{"compound": "Ba2TiRuO6", "space_group": "P4/mmm", "method": "r2SCAN", "computed band gap [eV]": 0.0}
{"compound": "MgZn2-type HfAl₂", "system": "Sc substituting for Hf, 1 in 12", "method": "PBEsol", "remark": "doubtful: it includes the strain energy of another functional's geometry", "substitution energy [eV]": 0.0}
{"compound": "Al₃P₂As", "space_group": "#44", "system": "(100) surface, 5.8 Å film", "method": "revPBE+D3(BJ)", "ionization potential (IP) [eV]": 5.2}
{"compound": "Sr₂HfZrO₆", "space_group": "#87", "system": "(100) surface, 8.7 Å film", "method": "PBE", "ionization potential (IP) [eV]": 5.9}